Compound; Space group; Theory; Result
SrAg2In; P63/mmc; DFT (r2SCAN); "wavelength (dip in reflectance) 570 nm; reflectance (dip in reflectance) 48 %"
Sc3CSeF; P21/m; DFT (r2SCAN); "states at the Fermi level per eV per atom of its element (Sc 3d) 0.84; states at the Fermi level per eV per atom of its element (C 2p) 0.054; states at the Fermi level per eV per atom of its element (Se 4p) 0.055; states at the Fermi level per eV per atom of its element (F 2p) 0.027"
Ti2VNi; P4/mmm; DFT (r2SCAN); "log moment slope with log volume 3.19; hydrostatic bulk modulus 138 GPa"
La3Au4Si2; C2/m; DFT (r2SCAN); states at the Fermi level 0.31 per eV per atom
Sr2TiSnO6; C2/m; r2SCAN shifted to the HSE06 gap; "refractive index at long wavelengths 2.04; electronic permittivity 4.15; refractive index at 589 nm 2.09; birefringence at long wavelengths 0.013; birefringence at 589 nm 0.013; Abbe number 29"
Mg6ZnCoO8; P4/mmm; r2SCAN+U; "elastic constant (C11) 303 GPa; elastic constant (C12) 109 GPa; elastic constant (C13) 109 GPa; elastic constant (C33) 302 GPa; elastic constant (C44) 137 GPa; elastic constant (C66) 137 GPa"
Hf2ON2; P1; DFT (r2SCAN); cohesive energy with spin-orbit coupling 7.36 eV/atom
C14H17N3O5; P-1; r2SCAN+rVV10; distance to the next valence band 0.04 eV